Calculated properties

We ran r²SCAN+D4 on graphite (C) in P6$_{3}$/mmc and found that its magnetic moment is 0.00 μB per atom.

We ran r2SCAN on trigonal Na$_{2}$GeO$_{3}$ in P3$_{1}$ and found that its magnetic moment is 0.00 μB per atom.